Calculated properties

| formula | system | functional | remark | result |
|---|---|---|---|---|
| gaseous MoCl(OMe) | name: chloro(methoxo)molybdenum | ωB97M-V//ωB97X-D3(BJ) | not checked against measurements | IP_vert 7.91 eV; adiabatic ionization energy (AIE) 7.45 eV; electron affinity (vertical) 0.97 eV; adiabatic electron affinity EA_ad 1.41 eV; first VDE of the corresponding monoanion 1.96 eV |
| amorphous GaZnO_x (Ga/Zn = 2/1) | O atom (neighbours Ga at 1.79 Å (which has 3 O), Zn at 1.91 Å (4 O), Zn at 2.07 Å (4 O); 1.72 Å from the defect) at an O vacancy holding one H (charge 0; as H on metal; the missing O was bonded to 2 Ga and 1 Zn; nearest metals Zn at 1.6 Å, Ga at 1.9 Å, Ga at 2.2 Å, Zn at 3.3 Å and Zn at 3.6 Å) | HSE06 on r2SCAN geometries | a learned potential made the glass; this form is never the stable one in HSE06 | s-orbital spin population in the atom's PAW sphere 0.004 electrons; p-projected spin density integrated over the atomic PAW sphere 0.095 electrons |
| 2H-tungsten disulphide | Al_i defect | r2SCAN+rVV10 with HSE06 band edges | a lower state may be missing; such peaks were too low in GaN | emission peak energy for radiative electron capture in charge state +2 1.14 eV |
| transition state of the gas-phase oxidative addition Ir(EtCp)(CO) + H2 → IrH2(EtCp)(CO) | via the spin-triplet route | ωB97X-D3(BJ) | - | H–H distance of the bond being broken 1.03 Å; MBO(H–H) for the bond being broken 0.43; Ir-H distance (shorter forming bond) 1.65 Å; Ir-H Mayer bond order (shorter forming bond) 0.55; Ir-H distance (longer forming bond) 1.70 Å; Ir-H Mayer bond order (longer forming bond) 0.52 |
| *H2O + *Cl → *HCl + *OH over Mo/N-terminated β-phase Mo2N(001) | - | harmonic transition-state theory on r2SCAN+rVV10//rev-vdW-DF2 | the same calculation in rev-vdW-DF2 missed its lab check on barriers; a lower minimum lies just before the saddle | log₁₀(k1/s⁻¹), forward step, per site with θ = 1 for each adsorbed reactant, T = 200 °C -0.9; log₁₀(k1/s⁻¹), forward step, per site with θ = 1 for each adsorbed reactant, T = 300 °C 1.5; log₁₀(k1/s⁻¹), forward step, per site with θ = 1 for each adsorbed reactant, T = 400 °C 3.2 |
| gaseous BMe2(OH) | name: hydroxydimethylborane | B2GP-PLYP-D3(BJ)//ωB97X-D3(BJ) | not checked against measurements | IP_vert 10.85 eV; adiabatic ionization energy (AIE) 9.90 eV |
| GaN:Lu (8.33 cat%), layered hexagonal structure with the layers fixed flat | on a wurtzite-phase (0001) template at -2% epitaxial strain, single quasirandom Ga44Lu4N48 supercell | r2SCAN+rVV10 | not checked against measurements | energy relative to the wurtzite film 613.8 meV per formula unit |
| Al0.75Sc0.25N:Y (16.7 cat%), layered hexagonal structure with the layers fixed flat | on a wurtzite-phase (0001) template at -2% epitaxial strain, single quasirandom Al28Sc12Y8N48 supercell | r2SCAN+rVV10 | - | mean Bader charge on Al atoms 2.50 e; mean Bader charge on Y atoms 1.93 e; mean Bader charge on Sc atoms 1.85 e; mean Bader charge on N atoms -2.24 e |
| splitting of surface-bound HBr into adsorbed bromine and hydrogen atoms on Si-terminated Mo3Si(110) | - | harmonic transition-state theory on rev-vdW-DF2 | this method missed its lab check on barriers | log10 of the forward rate coefficient in s⁻¹ at 200 °C 12.6; log10 of the forward rate coefficient in s⁻¹ at 300 °C 12.5; log10 of the forward rate coefficient in s⁻¹ at 400 °C 12.5; base-10 logarithm of the per-site reverse rate constant in s⁻¹ at 300 °C and unit coverages 4.8; log10 of the reactive sticking coefficient at 300 °C -0.1 |
| gaseous SiCl3(dmp)⁻ | doublet, anion of: trichloro(3-dimethylaminopropyl)silane | ωB97X-D3(BJ) | - | vibrational zero-point energy 4.730 eV |
| bare α-Al2O3(0001) | ordered monolayer of the sulfonic acid C6H6O3S (R-SO3H → RSO3* + H*, R = phenyl, H* on a surface anion) | BEEF-vdW on rev-vdW-DF2 geometries | not checked against measurements; a small difference, which magnifies errors | reaction energy per additional molecule as coverage goes from 2.56 to 3.41 nm⁻² (negative if favourable) -3.2 eV |
| a-In–Ga–Zn–O with cation ratio In:Ga:Zn = 2:1:1 | H atom (of a hydroxyl; nearest O at 0.986 and 1.89 Å; its O has In at 2.17 Å (which has 5 O), In at 2.29 Å (6 O), In at 2.37 Å (6 O)) at interstitial H (charge +1; as a hydroxyl; nearest metals In at 2.5 Å, Ga at 2.7 Å, In at 2.7 Å, In at 2.8 Å and In at 3.1 Å) | HSE06 on r2SCAN geometries | such values missed their lab check, which had only other elements; a learned potential made the glass | ²H QCC (C_Q) 0.234 MHz; electric-field-gradient (EFG) asymmetry η 0.06 |
| reaction 3 CoSi(s) + Si3H8(g) → 3 CoSi2(s) + 4 H2(g) | - | optB88-vdW//rev-vdW-DF2 | not checked against measurements | reaction energy (electronic) -1.15 eV; Gibbs free energy of reaction at 200 °C and 1 bar partial pressure of each gas -2.61 eV; Gibbs free energy of reaction at 300 °C and 1 bar partial pressure of each gas -2.88 eV; Gibbs free energy of reaction at 400 °C and 1 bar partial pressure of each gas -3.16 eV |
| Mg-substituted polar orthorhombic ZrO2 with Mg on 3.12% of cation sites and 1.56% of the O sites vacant to compensate it | uniform cation-plane-crossing switching path through Pbcm (oxygen crosses), (111) film, ε_biax = -1%, one quasirandom Zr31MgO63 cell | LDA | the same calculation in r2SCAN+rVV10 missed its lab check; real films switch at far lower fields | intrinsic switching field from the maximum slope of the energy path, forward 14.3 MV/cm; intrinsic Ec from the steepest slope of the path (backward) 14.1 MV/cm |
| gaseous AlMe2(OAc)⁻ | doublet, anion of: (acetato)dimethylaluminium | ωB97X-D3(BJ) | the ion is at best metastable | Hirshfeld atomic charge of Al 0.50 e; Hirshfeld charge on each CH3 ligand -0.31 e; Hirshfeld charge on the acetato ligand -0.88 e; net Hirshfeld spin population at the Al site 0.04; Hirshfeld spin population ρ_spin of each coordinated methyl group 0; Hirshfeld spin population on the acetato ligand 0.95 |
| O out-diffusion at the Al-terminated θ-CuAl2(001) surface | surface coverage of 5.5 O atoms per nm², 4 per supercell, most weakly adsorbed atom going from its most favorable site no deeper than 2.15 Å to its most favorable surface site, the rest left on the surface | BEEF-vdW + harmonic transition-state theory on rescaled rev-vdW-DF2 geometries and vibrations | not checked against measurements | lg(k/s⁻¹) at 200 °C 4.1; lg(k/s⁻¹) at 300 °C 5.7; lg(k/s⁻¹) at 400 °C 6.8 |
| [Co(C2H3N3)(OH)(H2O)4]²⁺ complex in water | octahedral, singlet, ligand bound by 1 ring N, protonated at ring N; ligand, in any protonation state: 1,2,4-triazole | B3LYP-D4/C-PCM with no outer waters | - | cobalt–ring nitrogen bond length 1.905 Å; Co–OOH distance 1.837 Å; minimum Co–O(H2O) bond distance 1.923 Å; Co–H2O bond length (max) 1.988 Å |
| the gas-phase reaction W(NtBu)2(NMe2)2 + H2 → W(NtBu)2H(NMe2) + HNMe2 | - | ωB97M-V//PBE0-D3(BJ) | not checked against measurements | one-step enthalpic barrier at 298 K, measured from the isolated reactants 136.9 kJ mol⁻¹; Gibbs free energy of activation at 298 K and 1 bar (one step, relative to separated reactants) 173 kJ mol⁻¹; Gibbs free energy of activation at 500 K and 1 bar (one step, relative to separated reactants) 198 kJ mol⁻¹; Gibbs free energy of activation at 700 K and 1 bar (one step, relative to separated reactants) 224 kJ mol⁻¹ |
| titanium mononitride | Pd_Ti defect | RPBE | not checked against measurements | relaxation volume 5.6 Å³; lower bound over defect orientations of the formation energy change per unit tensile biaxial strain in the (001) plane -156 meV/%; maximum dE_f/dε over defect orientations for biaxial tensile strain in the (001) plane -113 meV/%; dE_f/dε for uniaxial stress ∥ [100] (ε > 0 in tension, min. over orientations) -81 meV/%; strain sensitivity of the defect formation energy under [100] uniaxial tensile stress, signed maximum over orientations -46 meV/% |
| SiH3* dissociation to SiH2* + H* on Si-terminated PtSi(011) (cell axes ordered b < a < c) | - | rev-vdW-DF2 | not checked against measurements | energy of reaction with all species adsorbed separately -0.28 eV |
| gas-phase ligand-exchange reaction Ti(CH3)Cl3 + Si2H6 → TiHCl3 + CH3SiH2SiH3 | - | transition-state theory with Eckart tunneling on CCSD(T)//ωB97X-D3(BJ) | not checked against measurements; its basis overbinds saddles with such heavy atoms, so the barrier is probably too low | common logarithm of the high-pressure limiting rate coefficient in cm³ molecule⁻¹ s⁻¹ at 100 °C -31.4; common logarithm of the high-pressure limiting rate coefficient in cm³ molecule⁻¹ s⁻¹ at 200 °C -28.0; common logarithm of the high-pressure limiting rate coefficient in cm³ molecule⁻¹ s⁻¹ at 300 °C -25.8; common logarithm of the high-pressure limiting rate coefficient in cm³ molecule⁻¹ s⁻¹ at 400 °C -24.2 |
| free-standing (110) slab of tetragonal (P42/nmc) Hf0.5Zr0.5O2 with 8 cation layers | orientation given in the axes of a 3.6 × 3.6 × 5.2 Å cell, Hf planes alternating with Zr planes, 2 H2O per surface, in-plane cell area 26 Å² | one-shot HSE06 on r2SCAN+rVV10 orbitals and geometries | this method missed its lab check; it may have no barrier to the lower form; sensitive to the arrangement of H; only metastable; the k-mesh can miss a band edge | ionisation energy I from bulk Ev (mean of top and bottom faces) 6.74 eV |
| H-terminated 4H-SiC(0001) (one H per surface Si atom) | reaction Si-H* + MoOCl4 → Si-Cl* + MoHOCl3, lateral cell area 0.98 nm², under 10 Pa of gas | transition-state theory on rev-vdW-DF2//r2SCAN+rVV10 | this method missed its lab check on sticking probabilities; an electron probably moves on adsorption; on the hexagonally stacked one of this polytype's two terraces; with estimated vibrations | log10 of the net rate per site in s⁻¹ at 150 °C, for this reaction in the absence of competing ones -17.7; log10 of the net rate per site in s⁻¹ at 250 °C, for this reaction in the absence of competing ones -14.4; log10 of the net rate per site in s⁻¹ at 350 °C, for this reaction in the absence of competing ones -12.1; log10 of the net rate per site in s⁻¹ at 450 °C, for this reaction in the absence of competing ones -10.5 |
| wurtzite AlN alloyed with La at 8.33% of the cation sites | (0001) monodomain film, in-plane biaxial strain +3%, a single quasi-random Al44La4N48 configuration | r2SCAN+rVV10 | this method missed its lab check | d33,eff of a clamped film along the film normal 8.13 pm/V |